First-principles data

ThIr intermetallic in Cmcm / r2SCAN, from the Fermi surface / average Drude plasma frequency: 5.56 eV
Mn3Co4Si (manganese cobalt silicide) in I4/mmm / r2SCAN, from the Fermi surface / average Drude plasma frequency: 2.83 eV
ScPtAl intermetallic in P-62m / r2SCAN, from the Fermi surface / average Drude plasma frequency: 4.38 eV
Ti3W2NiCu3 intermetallic in Cmcm / r2SCAN, from the Fermi surface / average Drude plasma frequency: 3.48 eV
Ru5Si in P-62m / r2SCAN, from the Fermi surface / average Drude plasma frequency: 4.16 eV
Pt4Si7 in R-3m / r2SCAN, from the Fermi surface / average Drude plasma frequency: 4.12 eV
AcAl2 intermetallic in I41/amd / r2SCAN, from the Fermi surface / average Drude plasma frequency: 3.64 eV
RuSi2 (ruthenium silicide) in C2/m / r2SCAN, from the Fermi surface / average Drude plasma frequency: 1.42 eV